Simulation summary

TaPd$_{6}$Zn (P4/mmm) / DFT-HSE06 / volume 14.9 Å^3/atom